PBE0-D3(BJ)//ωB97X-D3(BJ) gives the gas-phase silylation Pt(MeCp)(CH3)3 + SiH2Cl2 → Pt(SiHCl2)(MeCp)(CH3)2 + CH4 (remark: not checked against measurements) a molar reaction enthalpy ΔrH at T = 298 K of -159.2 kJ mol⁻¹.
ωB97M(2)//PBE0-D3(BJ) predicts that the gas-phase reaction SiH3(hmds) → SiH2 + SiMe3(NHSiMe3) (hmds: bis(trimethylsilyl)amido) (remark: not checked against measurements) has a ΔH(298 K) of reaction of 280.3 kJ mol⁻¹.
r2SCAN-D4//PBE0-D3(BJ) gives the gas-phase reaction RhCl(cod) + NH3 → Rh(NH2)(cod) + HCl (cod: 1,5-cyclooctadiene) (remark: not checked against measurements) a ΔH(298 K) of reaction of 126.6 kJ mol⁻¹.
ωB97M(2)//PBE0-D3(BJ) gives the gas-phase reaction VH4 + NH3 → VH3(NH2) + H2 (remark: not checked against measurements) a ΔH(298 K) of reaction of -145.0 kJ mol⁻¹.
ωB97M-V//PBE0-D3(BJ) predicts that the gas-phase reaction Al(acac)I2 → Al(acac)I + I (acac: acetylacetonate) (remark: not checked against measurements) has an enthalpy change for the reaction at 298 K of 364.5 kJ mol⁻¹.
r2SCAN-D4//PBE0-D3(BJ) predicts that the gas-phase reaction Sn(OEt)2 → SnH(OEt) + MeCHO (remark: not checked against measurements) has a ΔH(298 K) of reaction of 157.5 kJ mol⁻¹.
CCSD(T)//ωB97X-D3(BJ) predicts that the ligand-exchange pathway from ZrF4 + Al(CH3)2Cl to ZrClF3 + Al(CH3)2F in the gas phase (remark: not checked against measurements) has a molar reaction enthalpy ΔrH at T = 298 K of -3.6 kJ mol⁻¹.
ωB97M-V//ωB97X-D3(BJ) gives the gas-phase addition pathway from WOF4 + H2O to W(OH)2F4 (remark: not checked against measurements) a molar reaction enthalpy ΔrH at T = 298 K of -21.3 kJ mol⁻¹, a ΔGr at 1 bar and 100 °C of 26.5 kJ mol⁻¹, a ΔGr at 1 bar and 200 °C of 39.0 kJ mol⁻¹, a ΔGr at 1 bar and 300 °C of 51.2 kJ mol⁻¹ and a ΔGr at 1 bar and 400 °C of 63.1 kJ mol⁻¹.
ωB97M(2)//PBE0-D3(BJ) gives the gas-phase reaction Al(CH3)ClF → AlCl + CH3F (remark: not checked against measurements) an enthalpy change for the reaction at 298 K of 334.2 kJ mol⁻¹.
PBE0-D3(BJ) predicts that the gas-phase reaction CHCCHCHCCH → CHCCCCCH + H2 (remark: not checked against measurements) has an enthalpy change for the reaction at 298 K of 171.6 kJ mol⁻¹ and a ΔrS(298 K, 1 bar) of 107 J/(mol K).
r2SCAN-D4//ωB97X-D3(BJ) predicts that RhCl(PF3) + HCl → RhHCl2(PF3) (gas phase, oxidative addition) (remark: the same calculation in ωB97M-V missed its lab check on transition metals' reaction enthalpies) has a molar reaction enthalpy ΔrH at T = 298 K of -156.0 kJ mol⁻¹.
PBE0-D3(BJ) predicts that the gas-phase reaction Zr(NMe2)3(NiPr2) → Zr(NHiPr)(NMe2)3 + propene (remark: not checked against measurements) has a ΔH(298 K) of reaction of 82.7 kJ mol⁻¹ and an entropy change of the reaction at 298 K and 1 bar of 198 J/(mol K).